Calculated properties

NH2⁻ + PH fragmentation channel in DEA to gaseous PH(NH2) by PBE0-D3(BJ)//ωB97X-D3(BJ) (remark: not checked against measurements; a structure keeps a stray imaginary mode) → thermodynamic threshold (T = 0 K) 2.75 eV
gas-phase dissociative electron attachment e⁻ + BCl2(Me-amd) → BCl(Me-amd)⁻ + Cl, Me-amd: N,N'-dimethylacetamidinato by B2GP-PLYP-D3(BJ)//ωB97X-D3(BJ) (remark: not checked against measurements) → thermodynamic threshold (T = 0 K) 3.95 eV
the gas-phase dissociative ionization e⁻ + MoO2H → MoO2 + H⁺ + 2 e⁻ by B2GP-PLYP-D3(BJ)//ωB97X-D3(BJ) (remark: not checked against measurements) → thermodynamic threshold (T = 0 K) 16.59 eV
gas-phase dissociative electron attachment e⁻ + Nb(NtBu)(NEt2)3 → Nb(NtBu)(NEt2)2⁻ + NEt2 by PBE0-D3(BJ)//ωB97X-D3(BJ) (remark: not checked against measurements) → thermodynamic threshold (T = 0 K) 3.14 eV
gas-phase dissociative electron attachment e⁻ + SiF2(OtBu) → SiF(OtBu) + F⁻ by B2GP-PLYP-D3(BJ)//ωB97X-D3(BJ) (remark: not checked against measurements) → thermodynamic threshold (T = 0 K) 1.17 eV
dissociative electron ionisation of an isolated SeCl2 molecule giving neutral SeCl, Cl⁺ and 2 outgoing electrons by B2GP-PLYP-D3(BJ)//ωB97X-D3(BJ) (remark: not checked against measurements) → thermodynamic threshold (T = 0 K) 15.28 eV
loss of F⁻ from RuHF3 on gas-phase electron attachment to leave neutral RuHF2 by B2GP-PLYP-D3(BJ)//ωB97X-D3(BJ) (remark: not checked against measurements; a ground state's spin is unsure) → thermodynamic threshold (T = 0 K) -0.24 eV
dissociative electron ionisation of an isolated ReOF molecule giving neutral ReO, F⁺ and 2 outgoing electrons by ωB97M-V//ωB97X-D3(BJ) (remark: not checked against measurements; a ground state's spin is unsure; lacks the spin-orbit correction) → thermodynamic threshold (T = 0 K) 23.33 eV
gas-phase DI channel e⁻ + SnCl2I → 2e⁻ + SnCl2⁺ + I by r2SCAN-D4//ωB97X-D3(BJ) (remark: not checked against measurements) → thermodynamic threshold (T = 0 K) 10.77 eV
gas-phase dissociative electron attachment e⁻ + chd → C6H7⁻ (SMILES [CH]1C=CC=CC1) + H, parent molecule: 1,3-cyclohexadiene by CCSD(T)//ωB97X-D3(BJ) (remark: not checked against measurements) → thermodynamic threshold (T = 0 K) 2.69 eV
gas-phase ion-pair formation e⁻ + AcOtBu → (CH3)3COC(O)CH2⁺ (rearranged) + H⁻ + e⁻, parent molecule: tert-butyl acetate by ωB97M-V//ωB97X-D3(BJ) (remark: not checked against measurements) → thermodynamic threshold (T = 0 K) 11.24 eV
gas-phase dissociative electron attachment e⁻ + Hf(NMe2)(OH)2 → Hf(NMe2)(OH)⁻ + OH by ωB97M-V//ωB97X-D3(BJ) (remark: not checked against measurements) → thermodynamic threshold (T = 0 K) 5.36 eV
gas-phase ion-pair formation e⁻ + Ru(allyl)Cl(CO)2 → Ru(allyl)Cl(CO)⁻ + CO⁺ + e⁻ by B2GP-PLYP-D3(BJ)//ωB97X-D3(BJ) (remark: not checked against measurements) → thermodynamic threshold (T = 0 K) 13.65 eV
gas-phase dissociative ionization e⁻ + ZnH(NMe2) → ZnH + NMe2⁺ + 2 e⁻ by CCSD(T)//ωB97X-D3(BJ) (remark: not checked against measurements; a ground state's spin is unsure; the ion is taken intact, though it has a lower isomer) → thermodynamic threshold (T = 0 K) 12.15 eV
gas-phase dissociative ionization e⁻ + InH2(SMe) → InH(SMe) + H⁺ + 2 e⁻ by B2GP-PLYP-D3(BJ)//ωB97X-D3(BJ) (remark: not checked against measurements) → thermodynamic threshold (T = 0 K) 16.45 eV
the gas-phase dissociative ionization e⁻ + MoO2S → MoOS⁺ + O + 2 e⁻ by r2SCAN-D4//ωB97X-D3(BJ) (remark: not checked against measurements) → thermodynamic threshold (T = 0 K) 14.36 eV
dissociative electron attachment to gas-phase CaH2 yielding CaH⁻ + H by B2GP-PLYP-D3(BJ)//ωB97X-D3(BJ) (remark: not checked against measurements) → thermodynamic threshold (T = 0 K) 1.63 eV
gas-phase Br⁺ formation via e⁻ + ReBr → Re + Br⁺ + 2e⁻ by B2GP-PLYP-D3(BJ)//ωB97X-D3(BJ) (remark: not checked against measurements; includes a large, rough spin-orbit shift; a ground state's spin is unsure) → thermodynamic threshold (T = 0 K) 14.19 eV
gas-phase ion-pair formation e⁻ + AsCl2(OtBu) → AsCl2⁻ + OtBu⁺ (rearranged) + e⁻ by r2SCAN-D4//ωB97X-D3(BJ) (remark: not checked against measurements; a ground state's spin is unsure) → thermodynamic threshold (T = 0 K) 7.26 eV
the gas-phase dissociative electron attachment e⁻ + SiCl → Si + Cl⁻ by r2SCAN-D4//ωB97X-D3(BJ) (remark: not checked against measurements) → thermodynamic threshold (T = 0 K) 0.88 eV
gas-phase DEA pathway of CuCl(PF3) with CuCl⁻ as the ionic fragment and PF3 as the neutral fragment by B2GP-PLYP-D3(BJ)//ωB97X-D3(BJ) (remark: not checked against measurements) → thermodynamic threshold (T = 0 K) 0.40 eV
gas-phase ion-pair formation e⁻ + SiMe2(NiPr2) → SiMe2⁻ + NiPr2⁺ (rearranged) + e⁻ by ωB97M-V//ωB97X-D3(BJ) (remark: not checked against measurements) → thermodynamic threshold (T = 0 K) 7.44 eV
the gas-phase ion-pair formation e⁻ + SiF2(OEt) → SiF2⁻ + OEt⁺ (rearranged) + e⁻ by ωB97M-V//ωB97X-D3(BJ) (remark: not checked against measurements) → thermodynamic threshold (T = 0 K) 8.68 eV
the gas-phase ion-pair formation e⁻ + TiF2 → TiF⁺ + F⁻ + e⁻ by r2SCAN-D4//ωB97X-D3(BJ) (remark: not checked against measurements) → thermodynamic threshold (T = 0 K) 10.29 eV